Calculated properties

With r2SCAN, we obtain for rhombohedral ScTaC2 (R-3m, rhombohedral) a net spin moment of 0.00 μ_B/atom.

Calculations on tetragonal AgZnGaSe3 (I-42d, tetragonal) with r2SCAN yield a bulk modulus of 61 GPa.

Calculations on the (001) facet of triclinic As2S3 (P-1, triclinic) with HSE06, as a correction to r²SCAN+rVV10 yield a HSE06 ionization potential of 5.84 eV and a HSE06 electron affinity of the most stable surface of 3.35 eV.

Calculations on the (110) surface of TiW2Re (Immm) with r2SCAN yield a specific surface energy of 3.50 J m-2.